Simulation summary

compound & symmetry & theory & remark & heat of formation [eV atom⁻¹] \\
\hline
BaSc₂As₂ & I4/mmm & PET-MAD-S 1.6 (machine-learned potential) & - & -1.2 \\
Li₃PS₄ (lithium tetrathiophosphate) & P4̄3m & PBEsol & - & -1.0 \\
Y2VIr3 & R-3m & r2SCAN & - & -0.9 \\
K₂CaCdBi₂ & P4̄m2 & SCAN+rVV10 & - & -0.6 \\
VCrW & I4mm & SevenNet-l3i5 (machine-learned potential) & - & -0.1 \\
ordered In₀.₈Ga₀.₂As₀.₂P₀.₈ & Imm2 & PET-OMat-S (machine-learned potential) & - & -0.2 \\
Al₄Se₃SH₄ & P1 & HSE06+D3(BJ) & - & -0.5 \\
M-type lutetium orthotantalate & C2/c & PBEsol & - & -3.3 \\
ZnInGaHfN₄ & Pm & HSE06 & - & -0.5 \\
Sc₂GeMoO₈ & I4̄ & r2SCAN & - & -2.8 \\
Ca₄NSbTe & Cmcm & PBEsol & - & -1.3 \\
Zr₄PdZn & Cmmm & AM05 & doubtful: it includes the strain energy of another functional's geometry & -0.3 \\
ordered CsMg₀.₅Cd₀.₅As₀.₇₅P₀.₂₅ & Fmm2 & r2SCAN & - & -0.7 \\
Cd6S3Se2Te & R3m & vdW-DF2 & doubtful: it includes the strain energy of another functional's geometry & -0.7 \\
Ba₆SnS₈ & Fm3̄m & r2SCAN & - & -2.0 \\
TaVB₄ & P6/mmm & RPA@r²SCAN & - & -0.7 \\